V2O5 in #63, interstitial H; r2SCAN+rVV10 with HSE06 band edges (remark: further charges may be stable); lower bound to the Huang-Rhys S factor for hole capture at a centre in charge state 0: 6.1
zircon-type LuVO4 in #141, substitutional Mg on the Lu site; r2SCAN with HSE06 band edges; lower limit on the Huang–Rhys factor for electron capture by a center of charge 0: 10.6
weberite-type Y3TaO7 in #20, substitutional F on the O site, Wyckoff 8c, x = 0.18, y = 0.37, z = 0.54; r2SCAN with HSE06 band edges; lower bound to the Huang-Rhys S factor for hole capture at a centre in charge state 0: 21.7